First-principles data

| compound | symmetry | case | method | remark | result | experiment |
|---|---|---|---|---|---|---|
| YSi3 | Cmcm, no. 63 | pressurized to 2 GPa | PBEsol | - | elastic-constant Debye temperature TD 516.6 K | - |
| WNiCoCu | F-43m, no. 216 | - | MGGAC | doubtful | net spin moment 0.50 μ_B/atom | - |
| MnAl6 | Cmcm | - | PET-OMat-S (machine-learned potential) | - | formation energy from the elements -0.18 eV atom⁻¹ | formation enthalpy -21.6 kcal/mol (298 K) |
| MnPb4 | Fmmm, no. 69 | (001) biaxial strain, ε = +1% | PBEsol | not the ground state; doubtful: the average over energy may be far from the value at the Fermi level itself, and can even change the other way | mean density of states in a window of roughly ±0.4 eV centred on EF 0.662 states/eV per atom | - |